We ran r²SCAN on Cu2 In1 Pd1 (F-43m) and found that its small-sphere absorption in water over the 400–700 nm range is 40 μm²/μm³ and its small-sphere absorption in water over the 700–1350 nm range is 0.78 μm²/μm³. When Mg2 Pd4 Y3 (C2/m) is calculated with r²SCAN, the small-sphere absorption in water over the 400–700 nm range is 28 μm²/μm³ and the small-sphere absorption in water over the 700–1350 nm range is 5.3 μm²/μm³. When Ga1 La1 Pt4 (Cmmm) is calculated with r²SCAN, the small-sphere absorption in water over the 400–700 nm range is 17 μm²/μm³ and the small-sphere absorption in water over the 700–1350 nm range is 4.8 μm²/μm³. When Mg2AgZn (P4/mmm) is calculated with r²SCAN, the small-sphere absorption in water over the 400–700 nm range is 8.4 μm²/μm³ and the small-sphere absorption in water over the 700–1350 nm range is 1.9 μm²/μm³.